P63mc AlN containing 1.3×10²¹ cm⁻³ of Sn_Al substitutional defects (2.78% of Al sites), neutral dopants on a regular lattice, r2SCAN cell of the dopant-free crystal, SOC off / r²SCAN (remark: not checked against measurements) / calculated mean energy of the majority-spin Sn s level in the gap relative to the VBM 3.67 eV / calculated onset of the majority-spin Sn s-derived gap state above the VBM 3.48 eV / calculated top of the majority-spin Sn s level in the gap above the valence band edge 3.75 eV / filling of the majority-spin Sn s level in the gap 100 % / Sn character of the majority-spin Sn s level in the band gap 31 %